When the CaLaAgTe$_3$(001) surface (P2$_1$/m) (9.5 Å slab) is calculated with HSE06, the ionization potential is 5.3 eV.
We ran PBEsol on the strontium metavanadate(001) surface (C2/c) (5.6 Å slab) and found that its ionization potential is 8.0 eV.